Simulation summary

When Ni4O(PO4)2 (P21/c) is calculated with r²SCAN+U, the net spin moment is 0.27 μ_B/atom. When K2RuO4 (Pnma) is calculated with r2SCAN, the net spin moment is 0.00 μ_B/atom. We ran r2SCAN on Ca2Ac3NpN6 (P-1) and found that its net spin moment is 0.17 μ_B/atom. When BaSr2CaPd (P4/mmm) is calculated with r2SCAN, the net spin moment is 0.10 μ_B/atom.